Simulation summary

r²SCAN predicts that a neutral Se vacancy (site 1 of 6) in a sheet of BiSb3Se6 (20-atom cell) has an ionisation energy of 5.03 eV.
GGA-PBE gives the (11-20) facet of rhombohedral GdAgS2 (space group R3m, no. 160) (6.6 Å film) an ionisation energy of 4.57 eV.